Q: What does r2SCAN give for Cu substituting for Al at the coincidence interface of Al3Sc(111) with Si-terminated 3C-SiC(111) (one solute atom per 1.16 nm², matched at 4:13 surface cells, rotated by 13.9°, SiC strained by 4.1% and 4.1%) (remark: this method missed its lab check; an idealized interface, with no sites tried inside the SiC; the conductor would break within itself first; includes a transfer of charge that parted faces wouldn't have)?
A: The Δ(2γ_int) per solute atom in the Rice-Wang model, solute on the SiC fracture surface (negative = embrittling) is 1.68 eV and the W_sep(segregated) − W_sep(clean) per unit area, solute on the SiC fracture surface is 0.23 J m-2.

Task: estimate the PBEsol result for bcc Mo Σ3 (111)[1-10] symmetric tilt grain boundary containing Rh solute (one impurity atom per 0.69 nm²) (remark: only its sign in r2SCAN was checked against measurements).
Answer: Rice-Wang change in cleavage work per impurity atom (negative when embrittling), impurity at its minimum-energy site on either cleaved surface 0.16 eV

Task: estimate the RPBE result for Mn on the Mo site at the tetragonal MoSi2(110)‖β-Si3N4(0001) coincidence interface (area per solute 0.53 nm², supercell with 3:1 surface cells, rotation angle 29.9°, in-plane strains in Si3N4 of 3.1% and 2.8%) (remark: the same calculation in r2SCAN missed its lab check; an idealized interface, with no sites tried inside the Si3N4; the fracture surfaces are metastable; includes a transfer of charge that parted faces wouldn't have).
Answer: Δ(2γ_int) per solute atom in the Rice-Wang model, solute on the Si3N4 fracture surface (negative = embrittling) 1.96 eV

Task: estimate the PBEsol result for N at the Σ17 (530)[001] symmetric tilt grain boundary in bcc W (one solute atom per 0.88 nm²) (remark: only its sign in r2SCAN was checked against measurements).
Answer: Rice-Wang change in cleavage work per impurity atom (negative when embrittling), impurity at its minimum-energy site on either cleaved surface -1.15 eV